HSE06 on r2SCAN geometries run on amorphous form of InGaZnO4, Zn atom (bonded to 5 O at 2.02 to 2.15 Å), defect-free, quenched sample 5 (remark: such values missed their lab check; a learned potential made the glass) finished: nuclear quadrupole coupling constant C_Q of ⁶⁷Zn = 4.2 MHz